## amorphous InGaZnO4 quenched at 270 K/ps, Ga atom (bonded to 4 O; to 5 O without the defect; 2.36 Å from the defect) at an O vacancy (charge 0; the missing O was bonded to 2 In and 1 Ga; nearest metals In at 1.7 Å, In at 2.1 Å, Ga at 2.4 Å, Ga at 3.1 Å and Ga at 3.4 Å)
r²SCAN results
remark: such values missed their lab check; a learned potential made the glass; the structure isn't a minimum in HSE06
quadrupole interaction constant C_Q of the ⁷¹Ga nucleus: -19.0 MHz
asymmetry η_Q of the quadrupole coupling tensor: 0.77